With DFT (PBE), we obtain for Ru₂SrGeSi (Fdd2) an average volume per atom of 20.2 A^3/atom.
Calculations on MoK₂F₆ (C2/m) with r2SCAN+U yield an average volume per atom of 18.8 A^3/atom.